When a (0001)-oriented surface of ZnGa10O16 [R3m] is calculated with r2SCAN, the surface energy is 0.9 J/m².
We ran HSEsol on Ag8Mg16InGa7Te32 [I-42m] and found that its volume is 32 Å³ per atom.
When Sc2SbSe [Pnma] is calculated with r2SCAN, the volume is 23 Å³ per atom.
When Y3AlO6 [Cmc2_1] is calculated with r2SCAN+rVV10, the net magnetic moment is 0.0 μB per atom.
When a (010)-oriented surface of Na2CdF4 [Pbam] is calculated with r2SCAN+rVV10 (remark: about 0.8 eV more on a face of like energy), the semilocal electron affinity is 2.71 eV and the semilocal ionisation energy is 7.37 eV.
We ran r2SCAN+rVV10 on the (112) surface of HfAl2Ge [I4/mmm] and found that its work function is 4.4 eV.
When a P interstitial in ordered CdGe0.5Si0.5P2 [I-4] is calculated with the study of a defect (r2SCAN, against HSE06's band edges), the defect's formation energy in mid-gap, under the growth that favours it is 2.84 eV and the interstitial's formation energy in mid-gap, from its element is 2.82 eV.
We ran r2SCAN on a (11-21)-oriented surface of Ho5Tl4 [P6_3/mcm] and found that its surface energy is 1.1 J/m².
When copper(I) tetracyanoborate [P-43m] is calculated with r2SCAN, the shear modulus is 7 GPa and the Young's modulus is 21 GPa.
We ran r2SCAN on a (11-21)-oriented surface of ErFe3Co2 [P6/mmm] and found that its adsorption energy of H2O by r2SCAN is -1.03 eV, its adsorption energy of NH3 by r2SCAN is -0.98 eV and its adsorption energy of H2O less that of NH3 by r2SCAN is -0.059 eV.
When a N interstitial in HfTa2N [P4/nmm] is calculated with r2SCAN, the volume that one added N atom takes up is 2.1 Å³ and the change of the cell's net moment with one N atom added is 0.00 μB.
When lithium orthothiophosphate [I-42m] is calculated with r2SCAN, the shear modulus is 15 GPa and the Young's modulus is 40 GPa. As measured, Li3PS4 (amorphous) has a Young's modulus of 23 GPa (75Li2S-25P2S5 glass, approximate, ultrasonic velocities).
When LuMg2SbO6 [R3] is calculated with r2SCAN, the volume is 11 Å³ per atom.
We ran band alignment in G0W0 (on r2SCAN's bands) on a (110)-oriented surface of Nd3Au3Bi4 [I-43d] (remark: about 0.3 eV more on a face of like energy; 4f levels left out) and found that its barrier for electrons from GaAs by G0W0 at the most stable face is -0.10 eV.
When BaPd2Bi2 [P2_1/m] is calculated with r2SCAN, the density is 9.62 g/cm³, the energy above competing phases is -53 meV/atom, the cohesive energy is 3.66 eV/atom and the states at Fermi level is 0.50 per eV per atom.
We ran r2SCAN on Cu3BSe4 [I-42m] and found that its bulk modulus is 85 GPa.
When the (021) surface of Rb2Zn3F8 [C2/m] is calculated with r2SCAN+rVV10 (remark: perhaps lowered by a distortion), the surface energy is 0.4 J/m².
We ran DD-r2SCANH with spin-orbit coupling on Ba4Ta2O9 [P6_3/m] and found that its excess of the least direct gap over the band gap by DD-r2SCANH is 0.04 eV.
We ran r2SCAN on a neutral vacant Ga site in Sm2GaTe [Cmcm] (remark: 4f moments left out) and found that its change of the net moment by a vacancy is -1.27 μB.
When a (321)-oriented surface of β-tungsten is calculated with r2SCAN, the work function is 4.4 eV. Measurements on W (phase not stated) find a work function of 4.5 eV ((321) face, 78 K, field emission).
We ran GW (G0W0 from r2SCAN) on Sr15In16SnO40 [P1] (start: r²SCAN) and found that its theoretical band gap is 2.8 eV.
When Sr2Bi [I4/mmm] is calculated with r2SCAN+rVV10, the bulk modulus is 28 GPa.
We ran r2SCAN on a (012)-oriented surface of Zr2SeS2 [Fddd] and found that its work function is 4.1 eV.
When Ca3UN4 [I4/mmm] is calculated with r2SCAN, the density is 5.84 g/cm³, the energy above competing phases is 12 meV/atom and the cohesive energy is 5.36 eV/atom.
We ran r2SCAN on 6H-perovskite Ba3ZrIr2O9 and found that its volume is 14 Å³ per atom.
When Mg3Hg12RuSe16 [Cm] is calculated with HSE06, the theoretical band gap is 0.0 eV.
When LaCoIn4 [Cmcm] is calculated with r2SCAN, the volume is 23 Å³ per atom.
When CuHf4N3 [R-3m] is calculated with r2SCAN, the bulk modulus is 207 GPa.
We ran a hydrogen-like model (on r2SCAN+rVV10's band mass) on a N-on-Se substitution in Sb2Se2S [R-3m] (remark: a hydrogen-like estimate) and found that its defect's deepest level, from the nearer band edge is 0.00 eV and its N's acceptor level above the valence-band top is 0.00 eV.
When a (10-2)-oriented surface of ordered Mg2In2.5Ga0.5 [P-1] is calculated with r2SCAN, the surface energy is 0.5 J/m².
When Mg4Pt2AlSi [P-6m2] is calculated with r2SCAN, the shear modulus is 67 GPa and the Young's modulus is 166 GPa.
We ran r2SCAN0 on Be35MoO36 [P3m1] and found that its density is 3.29 g/cm³ and its energy above competing phases is 95 meV/atom.